Calculated properties

Formula; System; Theory; Remark; Result
XeF2 adsorbed on α-cristobalite SiO2(101) with 2.4 OSiMe3 and 2.4 OH per nm²; coverage 0.61 per nm², intact; r2SCAN+rVV10; "distant slab atoms move, so it may depend on the cell's size; one of several forms of this termination; at best metastable, as a reacted form is lower in r2SCAN+rVV10"; "q_ads (Bader, net) -0.01 e; change in vacuum level on adsorption -0.08 eV"
NO adsorbed on Mo(110) already carrying 10.7 O adatoms per square nanometre; cell cross-section 1.12 nm^2; rev-vdW-DF2; "the layer rearranges into a higher form than its reference, and a lower one may exist; the layer has a lower arrangement that the search missed"; "total net Bader charge summed over the adsorbate atoms -1.35 e; ΔWF on adsorption 0.33 eV; top harmonic vibrational frequency of the adsorbed species 894 1/cm"
CO2 on Ge(100)-(2×1) with each dimer atom capped by a single Cl; undissociated, 0.78 molecules/nm²; r2SCAN+rVV10; -; "q_ads (Bader, net) -0.05 e; change in vacuum level on adsorption 0.05 eV"
acetic acid adsorbed on bare NiSi(010), in the setting Pnma, whose b is the shortest axis; coverage 0.89 per nm², intact; r2SCAN+rVV10; "the thin slab distorts; the surface is metastable, as it has a lower form; at best metastable, as a reacted form is lower in r2SCAN+rVV10"; "q_ads (Bader, net) -1.43 e; adsorbate-induced work-function shift, Δφ -0.31 eV"
BMe3 adsorbed on Si(100)-(2×1), with one H on each dimer atom; undissociated, 0.85 molecules/nm²; r2SCAN+rVV10; -; "q_ads (Bader, net) -0.02 e; change in vacuum level on adsorption -0.04 eV"
W(NtBu)2(NMe2)2 adsorbed on bare W(110); coverage 0.67 per nm², intact; r2SCAN+rVV10; "partly dissociated, with a bond stretched by over 18%; at best metastable, as a reacted form is lower in r2SCAN+rVV10"; "q_ads (Bader, net) -1.39 e; adsorbate-induced work-function shift, Δφ -1.59 eV"
adsorbed CHNH2 on the Si termination of C49-TiSi2(021) (indexed with a < c < b); -; rev-vdW-DF2; -; "total net Bader charge summed over the adsorbate atoms -0.82 e; adsorbate-induced work function change, one adsorbate per 1.36 nm² -0.52 eV; top harmonic vibrational frequency of the adsorbed species 3442 1/cm"
MgCp2 adsorbed on bare Ru(0001); undissociated, 0.99 molecules/nm²; r2SCAN+rVV10; partly dissociated, with a bond stretched by over 18%; "q_ads (Bader, net) 0.26 e; adsorbate-induced work-function shift, Δφ -1.65 eV"
HCO adsorbed on Al-terminated γ-TiAl(110); -; rev-vdW-DF2; some starts fell apart, so it may be short-lived; "total net Bader charge summed over the adsorbate atoms -1.97 e; adsorbate-induced work function change, one adsorbate per 1.37 nm² -0.14 eV; top harmonic vibrational frequency of the adsorbed species 2987 1/cm"
CH3C(O)2CHC(CH3)O on the (111) surface of iridium; -; rev-vdW-DF2; -; "total net Bader charge summed over the adsorbate atoms -0.95 e; adsorbate-induced work function change, one adsorbate per 1.03 nm² -1.02 eV; top harmonic vibrational frequency of the adsorbed species 3062 1/cm"
GaEt3 adsorbed on amorphous Al2O3 with 7.2 OH per nm²; undissociated, 0.90 molecules/nm²; r2SCAN+rVV10; "one small patch, and a learned potential made the glass; the surface is metastable, as it has a lower form"; "q_ads (Bader, net) -0.04 e; change in vacuum level on adsorption 0.34 eV"
acetylacetone (enol) adsorbed on fluorinated wurtzite ZnO(10-10), with 11.9 F per nm²; undissociated, 0.75 molecules/nm²; r2SCAN+rVV10; "the surface is metastable, as it has a lower form; at best metastable, as a reacted form is lower in r2SCAN+rVV10; a bond of the surface opens"; "q_ads (Bader, net) 0.11 e; change in vacuum level on adsorption -1.52 eV"
acetone adsorbed on hydroxylated monoclinic HfO2(-111), with 2.3 terminal OH and 2.3 bridging OH per nm²; coverage 0.76 per nm², intact; r2SCAN+rVV10; a bond of the surface opens; "q_ads (Bader, net) -0.13 e; change in vacuum level on adsorption -0.50 eV"
trisilylamine adsorbed on hydroxylated rutile SnO2(110), with 4.7 terminal OH and 4.7 bridging OH per nm²; undissociated, 0.78 molecules/nm²; r2SCAN+rVV10; at best metastable, as a reacted form is lower in r2SCAN+rVV10; "q_ads (Bader, net) 0.03 e; change in vacuum level on adsorption 0.04 eV"
clean TiN(100) with adsorbed AsH3; undissociated, 0.86 molecules/nm²; r2SCAN+rVV10; the program warned about an electronic state; "q_ads (Bader, net) 0.00 e; adsorbate-induced work-function shift, Δφ -0.22 eV"
CH2N adsorbed on Si-terminated MnP-type RhSi(011) (axes b < a < c); -; rev-vdW-DF2; -; "total net Bader charge summed over the adsorbate atoms -0.76 e; adsorbate-induced work function change, one adsorbate per 1.58 nm² -0.09 eV; top harmonic vibrational frequency of the adsorbed species 2960 1/cm"